Within optB88-vdW, the Cd_{Ga} defect (8-fold site) in Ga3NiPt4Y2 in C222, orthorhombic (substitution level 1/9) (remark: doubtful: it includes the strain energy of another functional's geometry) is found to have an energy of substitution of 0.57 eV. Within r2SCAN meta-GGA, the V_{B}^{0} defect in SrBa2B2O6 in C2/m, monoclinic (33-atom simulation cell, with respect to the elemental phases) is found to have a formation enthalpy of 10.99 eV. The (101) surface of PtCu4 in I4/mmm (10.8 Å film) was studied in HSE06 hybrid DFT, where its work function φ equals 4.61 eV. Within MS0, the (100) RuTiSi surface in Pnma, orthorhombic (thickness t = 6.0 Å) is found to have a N(E) within ~0.2 eV of E_F of 0.755 states/eV per atom.